Calculated properties

B3LYP-D4/C-PCM gives the first transition state in the aqueous cleavage of the B-O bond of B(OH)2-OSi(OH)3 (a cluster model of borosilicate glass) by F⁻ (2 further explicit waters, etchant at 1 mol/L, associative path; at this point: B-F forms) a r(B–O_leaving) of 1.398 Å, an imaginary frequency magnitude of 225 cm⁻¹, a forming B–F bond distance of 2.039 Å and an angle between the incoming and leaving groups at the reaction center of 97 deg.